Calculated properties

Task: estimate the HSE06 (relaxed in HSE06) + transition-state theory with r2SCAN prefactors result for V_O in amorphous In-Ga-Zn-O (In:Ga:Zn = 4:2:3 at. ratio) (mean over sites) (remark: a learned potential made the glass; not checked against measurements).
Answer: log₁₀ Γ_v (Γ_v in s⁻¹), minimum-barrier vacancy hop, charge +2, T = 100 °C 5.0, log₁₀ Γ_v (Γ_v in s⁻¹), minimum-barrier vacancy hop, charge +2, T = 250 °C 7.4 and log₁₀ Γ_v (Γ_v in s⁻¹), minimum-barrier vacancy hop, charge +2, T = 400 °C 8.6

Task: estimate the HISS + transition-state theory with r2SCAN prefactors result for V_OH defect (one H inside an O vacancy) in a-In-Ga-Zn-O with In:Ga:Zn = 5:1:3 (mean over sites) (remark: a learned potential made the glass; not checked against measurements; in r2SCAN it would probably ionise first at some sites).
Answer: log10 k_hop(100 °C) in s⁻¹, minimum-E_a transfer of H from a metal cation to a lattice oxygen giving OH, charge state +1 -6.5, log10 k_hop(250 °C) in s⁻¹, minimum-E_a transfer of H from a metal cation to a lattice oxygen giving OH, charge state +1 -0.9 and log10 k_hop(400 °C) in s⁻¹, minimum-E_a transfer of H from a metal cation to a lattice oxygen giving OH, charge state +1 2.3

Q: What does HSE06 (relaxed in HSE06) + transition-state theory with r2SCAN prefactors give for (H2)_i in a-InGaO (In:Ga = 1:2) (mean over sites beside voids) (remark: a learned potential made the glass; not checked against measurements)?
A: The lg of the lowest-barrier H2 → metal–H + hydroxyl rate in s⁻¹, 0 charge state, 100 °C is 3.5, the lg of the lowest-barrier H2 → metal–H + hydroxyl rate in s⁻¹, 0 charge state, 250 °C is 6.0 and the lg of the lowest-barrier H2 → metal–H + hydroxyl rate in s⁻¹, 0 charge state, 400 °C is 7.4.

Task: estimate the r2SCAN + transition-state theory result for an O vacancy holding one H in amorphous In-Ga-Zn oxide (In:Ga:Zn = 1:4:1) (mean over sites) (remark: a learned potential made the glass; not checked against measurements).
Answer: log10 k_hop(100 °C) in s⁻¹, minimum-E_a H migration between metal cations, defect charge +1 -13.4, log10 k_hop(250 °C) in s⁻¹, minimum-E_a H migration between metal cations, defect charge +1 -5.7 and log10 k_hop(400 °C) in s⁻¹, minimum-E_a H migration between metal cations, defect charge +1 -1.5